Calculated properties

[TASK] interstitial O atom in the vicinity of the a-HfO2/a-Al2O3 interface, 1.7 Å into the amorphous Al2O3 from interface 1, bonded to 2 Al + 1 Hf at charge +2, bonded to 3 Al at charge -2 (remark: one site in one model; the glass itself may hold the carrier; the defect moves or rebonds away from this site; its depth differs with its charge; the same calculation in HSE06 missed its lab check): trap energy ET − EV for the +2/+1 transition, with respect to the a-HfO2 valence band = 0.39 eV, trap energy ET − EV for the +1/0 transition, with respect to the a-HfO2 valence band = 0.41 eV
[HSE] O vacancy plus added NH near the interface between amorphous HfO2 and the amorphous SiO2 beneath it, 5.5 Å into the amorphous SiO2 from interface 1 (remark: one site in one model; this method missed its lab check): trap energy ET − EV for the +2/+1 transition, with respect to the a-HfO2 valence band = 0.23 eV, trap energy ET − EV for the +1/0 transition, with respect to the a-HfO2 valence band = 0.75 eV